Computed values

Formula  System  Functional  Remark  Energy change on moving the solute from its most stable bulk Ru site to the most stable segregation site (negative if bound) [eV]
Sc at the Σ7 (21$\bar{3}$0)[0001] STGB of Ru (hcp)  segregant areal density 1.64 nm^-2  r2SCAN  this method missed its lab check  -2.06